| formula | symmetry | case | theory | remark | result |
|---|---|---|---|---|---|
| NbMoS4 | - | sheet, -2% biaxial strain in its plane | MS2 | - | work function 6.13 eV |
| ZrSc2PbO6 | #155 | P = 12 GPa | GGA-PBE | - | calculated band gap 2.12 eV |
| ScLaLuAlO6 | R3 | - | GGA-PBE | doubtful | hole mass (harmonic mean over directions) 1.162 m_e |
| HfTaNb2N4 | P2/m | - | revTPSS | - | density of states within about 0.2 eV of the Fermi level 0.393 states/eV per atom |